Calculations on cubic CsPbBr3 (+2% biaxial strain in the (111) plane, other dimensions held) with PBE yield a mean in-plane normal stress in the tension-positive convention of 0.732 GPa.